{"formula": "an isolated pair of neutral Li and Au atoms", "case": "lowest electronic state found, classical scattering by the repulsive part of the potential, by centre-of-mass energy", "xc": "scalar-relativistic ωB97M-V", "remark": "not checked against measurements", "elastic momentum-transfer cross section Qm at 100 eV [Å²]": 2.21, "elastic momentum-transfer cross section Qm at 300 eV [Å²]": 1.19, "elastic momentum-transfer cross section Qm at 1000 eV [Å²]": 0.543, "elastic momentum-transfer cross section Qm at 3000 eV [Å²]": 0.230}
{"formula": "isolated system of one neutral calcium atom and one neutral strontium atom", "case": "lowest electronic state found, classical scattering, repulsive part of the potential, vs. center-of-mass energy", "xc": "scalar-relativistic CCSD(T)", "remark": "not checked against measurements", "elastic momentum-transfer cross section Qm at 100 eV [Å²]": 4.52, "elastic momentum-transfer cross section Qm at 300 eV [Å²]": 2.59, "elastic momentum-transfer cross section Qm at 1000 eV [Å²]": 1.26}
{"formula": "an isolated pair of neutral Cu and Ga atoms", "case": "lowest electronic state found, classical scattering by the repulsive part of the potential, by centre-of-mass energy", "xc": "scalar-relativistic PBE0", "remark": "not checked against measurements", "elastic momentum-transfer cross section Qm at 100 eV [Å²]": 3.58, "elastic momentum-transfer cross section Qm at 300 eV [Å²]": 2.27, "elastic momentum-transfer cross section Qm at 1000 eV [Å²]": 1.22, "elastic momentum-transfer cross section Qm at 3000 eV [Å²]": 0.615}
{"formula": "isolated system of one neutral rhodium atom and one neutral iridium atom", "case": "lowest electronic state found, classical scattering, repulsive part of the potential, vs. center-of-mass energy", "xc": "scalar-relativistic MP2", "remark": "not checked against measurements; far from CCSD(T), as second order isn't enough", "elastic momentum-transfer cross section Qm at 100 eV [Å²]": 4.89}
{"formula": "an isolated pair of neutral Tc and Rh atoms", "case": "lowest electronic state found, classical scattering by the repulsive part of the potential, by centre-of-mass energy", "xc": "scalar-relativistic LDA", "remark": "not checked against measurements", "elastic momentum-transfer cross section Qm at 100 eV [Å²]": 4.40, "elastic momentum-transfer cross section Qm at 300 eV [Å²]": 2.99, "elastic momentum-transfer cross section Qm at 1000 eV [Å²]": 1.78, "elastic momentum-transfer cross section Qm at 3000 eV [Å²]": 0.965}
{"formula": "isolated system of one neutral phosphorus atom and one neutral rhenium atom", "case": "lowest electronic state found, classical scattering, repulsive part of the potential, vs. center-of-mass energy", "xc": "scalar-relativistic CCSD(T)", "remark": "not checked against measurements", "elastic momentum-transfer cross section Qm at 100 eV [Å²]": 3.99, "elastic momentum-transfer cross section Qm at 300 eV [Å²]": 2.48}
{"formula": "isolated system of one neutral neon atom and one neutral germanium atom", "case": "lowest electronic state found, classical scattering, repulsive part of the potential, vs. center-of-mass energy", "xc": "scalar-relativistic MP2", "remark": "not checked against measurements", "elastic momentum-transfer cross section Qm at 100 eV [Å²]": 2.71}
{"formula": "an isolated pair of neutral Be and Hf atoms", "case": "lowest electronic state found, classical scattering by the repulsive part of the potential, by centre-of-mass energy", "xc": "scalar-relativistic Hartree-Fock", "remark": "not checked against measurements", "elastic momentum-transfer cross section Qm at 100 eV [Å²]": 2.40, "elastic momentum-transfer cross section Qm at 300 eV [Å²]": 1.32, "elastic momentum-transfer cross section Qm at 1000 eV [Å²]": 0.612, "elastic momentum-transfer cross section Qm at 3000 eV [Å²]": 0.269}